Calculations on Sn3Se4 in Cmc21 with DFT-PBE yield a total magnetic moment per atom of 0.00 μB per atom.
With DFT-PBE, we obtain for monoclinic BiAsO3 in No. 11 a total magnetic moment per atom of 0.00 μB per atom.
With DFT-r2SCAN, we obtain for La2Hg2O2Te3 in I-4m2 a total magnetic moment per atom of 0.00 μB per atom.
With r2SCAN+rVV10, we obtain for orthorhombic Mg2RuH4 in No. 63 a total magnetic moment per atom of 0.00 μB per atom.
Calculations on rhombohedral Ag2MnO2 in No. 166 with r2SCAN+rVV10 yield a total magnetic moment per atom of 0.00 μB per atom.
Calculations on orthorhombic RaSbI in No. 62 with vdW-DF3-opt2 yield a total magnetic moment per atom of 0.00 μB per atom.
With r2SCAN+rVV10, we obtain for rhombohedral PbGePo2 in No. 160 a total magnetic moment per atom of 0.00 μB per atom.
With r2SCAN+rVV10, we obtain for La8(CN2)11I2 in Imm2 a total magnetic moment per atom of 0.00 μB per atom.
Calculations on monoclinic Li2Fe3NbO8 in No. 9 with r2SCAN+U yield a total magnetic moment per atom of 0.36 μB per atom.
With DFT-PBE, we obtain for RbAgTe in P4/nmm a total magnetic moment per atom of 0.00 μB per atom.
Calculations on TbHfF7 in Imma with DFT-PBE (remark: 4f moments left out) yield a total magnetic moment per atom of 0.00 μB per atom.
With optB86b-vdW, we obtain for Au2I3Br in P-1 a total magnetic moment per atom of 0.00 μB per atom.
Calculations on monoclinic Mn5C2 in No. 15 with DFT-r2SCAN yield a total magnetic moment per atom of 0.18 μB per atom.
With DFT-r2SCAN, we obtain for rhombohedral Cs3Ho2F9 in No. 160 (remark: 4f moments left out) a total magnetic moment per atom of 0.00 μB per atom.
Calculations on rhombohedral KLiOs2O6 in No. 146 with DFT-r2SCAN yield a total magnetic moment per atom of 0.00 μB per atom.
Calculations on Mg2CrNbO6 in R3 with r2SCAN+rVV10 yield a total magnetic moment per atom of 0.00 μB per atom.